Simulation summary

Calculations on TaNb2AlB8 [#191] with DFT (PBEsol) yield a bulk resistivity at room temperature of 13 μΩ-cm.
Calculations on HfLi2 [P6/mmm] with PET-MAD-S 1.6 (machine-learned potential) (remark: without LO-TO splitting) yield a highest optical phonon frequency at Γ of 406 cm^-1.
Calculations on TiSnS3Se [#6] (at 4 GPa) with rVV10 yield a V/N of 21 Å³/atom.
Calculations on C54 RuAl2 (-1% biaxial strain in the (001) plane) with DFT (r2SCAN) yield an E(ε) − E(0) of 3.444 meV/atom and a mean in-plane normal stress in the tension-positive convention of -4.113 GPa.
Calculations on CdZnS2 [#26] with GW (G0W0@r2SCAN) yield a theoretical band-gap energy of 2.8 eV.
With DFT (r2SCAN), we obtain for CsVTe3 [C2221] a V/N of 35 Å³/atom.
With DFT (PBEsol), we obtain for Hf4Mo [#166] an electronic density of states near the Fermi level (within about 0.2 eV) of 0.876 states/eV per atom, a G_VRH of 50.40 GPa, a Young's modulus E in the Hill approximation of 133.7 GPa, a C11 of 198.4 GPa, a C12 of 91.21 GPa and a C13 of 84.52 GPa.
Calculations on Al2CS [#122] with DFT (r2SCAN) yield a conduction-band effective mass of 0.32 mₑ.
Calculations on GaAl2B2Sb5 [R3m] (-1.5% uniaxial strain along [0001], other dimensions held) with DFT (r2SCAN) (remark: without LO-TO splitting) yield a highest optical phonon frequency at Γ of 586 cm^-1.
With LDA+SOC, we obtain for vanadium(II) selenide [#194] (-2.4% biaxial strain in the (0001) plane) (remark: not the ground state) a total magnetic moment per atom of 1.1 μ_B/atom.
Calculations on MgAu2Sn [#6] with DFT (PBEsol) yield a lowest ω_opt(Γ) (< 0 if imaginary) of 48.09 cm^-1.
Calculations on In3GaN2As2 [Cm] (-1% biaxial strain in the (010) plane) with DFT (r2SCAN) (remark: without LO-TO splitting) yield a highest optical phonon frequency at Γ of 555 cm^-1.
Calculations on CdCu [P4/mmm] with AM05 yield an electronic density of states near the Fermi level (within about 0.2 eV) of 0.253 states/eV per atom and a mean Fermi velocity ⟨vF⟩ of 13.77 10⁵ m/s.
With DFT (PBEsol), we obtain for Ca6ZrSe8 [#225] (-2.25% biaxial strain in the (001) plane) a theoretical smallest direct gap of 1.425 eV.
With CAM-B3LYP, we obtain for rubidium hexachlorozirconate [#164] a theoretical band-gap energy of 7.9 eV.
Calculations on Sc3RuPt2 [#12] with hybrid DFT (HSE06) yield a theoretical band-gap energy of 0.0 eV.
With HLE16, we obtain for Y2Cl2I3Br [#1] a theoretical smallest direct gap of 3.392 eV.
With DFT (PBEsol), we obtain for Sn2Si5C [#35] a V/N of 20 Å³/atom.
Calculations on V4Pd [#139] with OFR2 yield an electronic density of states near the Fermi level (within about 0.2 eV) of 1.181 states/eV per atom.
With hybrid DFT (HSE06), we obtain for Zr2MnRh [#123] an electronic density of states near the Fermi level (within about 0.4 eV) of 0.262 states/eV per atom.
With BEEF-vdW, we obtain for Mo6CuAg [#200] an electronic density of states near the Fermi level (within about 0.2 eV) of 0.873 states/eV per atom.
Calculations on Rb2TlPO4 [Imm2] with DFT (r2SCAN) yield a lowest ω_opt(Γ) (< 0 if imaginary) of 24.63 cm^-1, an average electronic part of the relative permittivity of 3.018 and a static refractive index n(0) averaged over directions of 1.737.
Calculations on AIS [#156] with PET-OMAD-S (machine-learned potential) yield a ΔEf of -0.4 eV/atom.
Calculations on CdIn2GeSb2As2 [#42] with SG4 yield a V/N of 30 Å³/atom.
With DFT (r2SCAN), we obtain for Pt4InGa3Ge4 [#215] a V/N of 18 Å³/atom.
Calculations on Lu2IrNi3 [#166] with r2SCAN-L (remark: doubtful: it includes the strain energy of another functional's geometry) yield a ΔEf of -0.6 eV/atom.
Calculations on TiVCo2Sb2 [#115] with r2SCAN+rVV10 yield a total magnetic moment per atom of 0.2 μ_B/atom.
With AM05, we obtain for Li3VS3Se [#160] a ΔEf of -1.0 eV/atom.
With DFT (r2SCAN), we obtain for Cs2K2OCl2 [#139] (remark: without LO-TO splitting) a highest optical phonon frequency at Γ of 278 cm^-1.
With DFT (PBEsol), we obtain for GaAl2PAs2 [I-4m2] a ΔEf of -0.4 eV/atom.
With DFT (LDA), we obtain for Ti3S2Te4 [#156] (remark: doubtful: it includes the strain energy of another functional's geometry) a ΔEf of -0.9 eV/atom.
With DFT (LDA), we obtain for NaLiZnSe2 [P3m1] a conduction-band effective mass of 0.13 mₑ.